DFT results

Formula & Symmetry & System & Functional & Remark & Result \\
\hline
ordered Al0.5Ga0.5H3 & Imma, No. 74 & - & PBE+D3 & - & mean electron mass 0.38 electron masses \\
rock-salt YBi & Fm-3m & (001) surface, 18.7 Å film & GGA-PBE & doubtful: it includes the strain energy of another functional's geometry & surface energy 0.44 J/m² \\
Na3AgIn2 & Fd-3m, No. 227 & - & optB88-vdW & - & density of states within about 0.4 eV of the Fermi level 0.337 states/eV per atom \\
PtNiSi2 & Pmc21 & (010) surface, 5.8 Å film & PET-OMat-S (machine-learned potential) & - & surface energy 1.83 J/m² \\
Cs2SnBr2I4 & I4/mmm & - & GGA-PBE & - & lattice constant a 8.374 Å; lattice constant c 11.78 Å; density 4.230 g/cm³; mean distance to the nearest neighbour 3.110 Å; shortest distance between two atoms 2.682 Å \\
B2 ScCu & - & - & r²SCAN & - & bulk modulus 96 GPa \\
W4SeTe7 & Pm & neutral H interstitial, 24-atom cell & rev-vdW-DF2 & - & largest shift of a host atom 0.082 Å \\
nickel trialuminide (NiAl3) & P-6m2, No. 187 & Cu-on-Ni substitution (CuNi), 25% Cu substitution & GGA-PBEsol & - & density of states within about 0.4 eV of the Fermi level 0.420 states/eV per atom \\